Calculated properties

Calculations on the reaction Mo(cht)(CO)3 → Mo(cht)(CO)2* + CO* (Mo(cht)(CO)3 = tricarbonyl(cycloheptatriene)molybdenum) at a full inhibitor layer of acetylacetone (enol) (bound by Hacac → C5H7O2* + ½ H2; 2.7 per nm²) on clean W(110) (10 Pa gas pressure, 1.48 nm² cell) with transition-state theory on rev-vdW-DF2//r2SCAN+rVV10 (remark: not checked against measurements; from a constrained structure, not a true saddle; other bonds change too; the top may be a constrained point on the way into the layer; with estimated vibrations) yield an Arrhenius activation energy of the reaction from the adsorbed state at 250 °C of 1.90 eV, a common logarithm of the forward reaction rate coefficient (per second, from the adsorbed state) at 250 °C of -8.9, a log10 of the reverse rate constant in s⁻¹ at 250 °C of -6.2 and a log10 of the fraction of impinging molecules that react at 250 °C of -22.8.

With transition-state theory on rev-vdW-DF2//r2SCAN+rVV10, we obtain for the reaction C4H12NSi* + H2 → C4H13NSi + H* at a full inhibitor layer of bis(dimethylamino)dimethylsilane (bound by SiMe2(NMe2)2 + H* → SiC4H12N* + C2H7N; 0.7 per nm²) on methylated amorphous SiO2 as a model for SiOCH, with 2.8 Si–CH3 nm⁻² and 1.4 OH nm⁻² (10 Pa gas pressure, 1.45 nm² cell) (remark: r2SCAN+rVV10 missed its lab check on layers' densities and losses; one patch of a glass that a learned potential made; the slab may have a lower form) an Arrhenius activation energy of the reaction from the adsorbed state at 250 °C of 2.44 eV, a common logarithm of the forward reaction rate coefficient (per second, from the adsorbed state) at 250 °C of -13.8, a log10 of the reverse rate constant in s⁻¹ at 250 °C of -0.9 and a log10 of the fraction of impinging molecules that react at 250 °C of -26.6.